crystal; symmetry; case; theory; remark; formation enthalpy [eV]
Hf2CN; C2/m; v_Hf^× (site 2 of 3), 24 atoms per supercell, pure elements as reference; r²SCAN; doubtful: it includes the strain energy of another functional's geometry; 6.26
Li2TaNbO6; R3; neutral Ta vacancy, 40-atom cell, from the pure elements; PET-OMat-S (machine-learned potential); -; 17.29
Ga4P2SbAs; I-4; v_As^×, 40 atoms per supercell, pure elements as reference; PBEsol; -; 3.24
WMoSi4; Cmmm; neutral Si-on-Mo antisite, 36-atom cell, from the pure elements; PET-OMat-S (machine-learned potential); -; 4.78